optB88-vdW//rev-vdW-DF2 gives the CHCHCHCHCCH/Mo(111) adsorption system (remark: the same calculation in rev-vdW-DF2 missed its lab check) a formation energy (against CH4(g) and H2(g)) of 4.78 eV.
r2SCAN+rVV10 predicts that the band of the Si-O stretch of OH bonded to Si (mixed with the bend of OH bonded to Si; motion of the slab's own bonds; 4 modes per cell) at the reacting site before the step O-H* + Hf(NEtMe)4 → O-Hf(NEtMe)3* + HNEtMe on OH-terminated α-cristobalite SiO2(101) with 4.9 single Si-OH groups per nm² (cell area 1.6 nm²) has a mean length of the stretching bonds of 1.630 Å, a Cartesian force constant between the bond's two atoms (along the bond) of 26.4 eV/Å² and a share of the named motion in the band of 50 %.
scalar-relativistic LDA predicts that a single gas-phase pair of neutral Li and Se atoms (lowest state found, impact parameter b = 0, vs. E_cm) (remark: not checked against measurements) has a distance of closest approach (at 1 eV) of 1.484 Å, a distance of closest approach (at 3 eV) of 1.385 Å, a distance of closest approach (at 10 eV) of 1.183 Å, a distance of closest approach (at 30 eV) of 0.923 Å, a distance of closest approach (at 100 eV) of 0.663 Å and a distance of closest approach (at 300 eV) of 0.4656 Å.
r2SCAN+rVV10 gives perovskite BaTiO3 with 4 Ba replaced by Ca in a supercell of 8 formula units (one quasi-random cell, stress-free, space group Pmm2) (remark: not checked against measurements) a mean bond length of Ba of 2.788 Å, a shortest bond of Ba of 2.633 Å, an effective coordination number of Ba of 11.0, a largest displacement of Ba from its ideal site of 0.13 Å, a mean bond length of Ca of 2.563 Å and a shortest bond of Ca of 2.374 Å.
r2SCAN ΔSCF on r2SCAN+rVV10 geometries predicts that a Si atom (in C3H9Si; bonded to 3 C, and to O of the surface) of the adsorbed product of the step O-H* + SiMe3(NMe2) → O-SiMe3* + HNMe2 on fully oxygen-covered TiN(111), with the O adatoms extending the N sublattice and a third of them carrying H (coverage 1.08 × 10¹⁴ cm⁻²) (remark: not checked against measurements; an idealized termination; the product may have lower forms; the hole is probably overscreened in this small cell) has a core-level Si 2p3/2 binding-energy shift (relative to Si bonded to N and 3 C in gaseous SiMe3(NMe2), after adding the adsorbate-free surface's work function) of -1.14 eV and a final-state (screening) part of the Si 2p3/2 shift (relative to Si bonded to N and 3 C in gaseous SiMe3(NMe2), after adding the adsorbate-free surface's work function) of -1.47 eV.
harmonic transition-state theory on optB88-vdW//rev-vdW-DF2 predicts that CH3C(CH2)NC(CH3)N(ads) → CH3C(CH2)N(ads) + CH3CN(ads) on Cu(111) (remark: the same calculation in rev-vdW-DF2 missed its lab check on barriers) has a log10 of the forward rate constant in s⁻¹ (200 °C) of 1.4, a log10 of the forward rate constant in s⁻¹ (300 °C) of 3.5, a log10 of the forward rate constant in s⁻¹ (400 °C) of 5.0 and a log10 of the backward rate constant in s⁻¹ (300 °C, per site at unit coverages) of 7.3.
RPBE gives N on S's site next to Ta on Mo's site in 2H-MoS2 (space group P63/mmc) (2H polytype, at the measured lattice, charge 0, Cs symmetry, local vibrational mode: the 3rd highest of 4) a harmonic wavenumber of 526 cm-1.
CCSD(T)//ωB97X-D3(BJ) predicts that the gas-phase dissociative electron attachment e⁻ + PFBr2 → PBr2 + F⁻ (remark: not checked against measurements) has a thermochemical threshold energy at 0 K of 1.52 eV.